First-principles data

| Formula | Case | Functional | Remark | Result |
|---|---|---|---|---|
| Si(100)-2×1 with both atoms of every dimer capped by a single H | reaction Si-H* + AlCl3 → Si-AlCl2* + HCl (ligand exchange on a hydrogen-ended surface), A = 1.18 nm² per surface cell | RPBE//r²SCAN+rVV10 | not checked against measurements | precursor-state adsorption energy before reaction (negative = bound) 0.06 eV; energy of the separated products relative to the separated reactants 1.13 eV; reaction energy from separated reactants to adsorbed products, before desorption 1.08 eV; energy of desorption of the gaseous product 0.04 eV |
| α-cristobalite SiO2(101) with 4.9 single silanols per nm² | etch step (*O)3Si(OCH3) + HF(g) → (*O)2SiF(OCH3) + *OH (HF breaking the Si-O back bond), 1.63 nm² cell | HSE06-D3(BJ)//r²SCAN+rVV10 with a ωB97M-V cluster correction | not checked against measurements | adsorption energy of the pre-reaction complex (negative if exothermic) -0.69 eV; E<sub>rxn</sub> (product minus isolated reactants) 0.35 eV |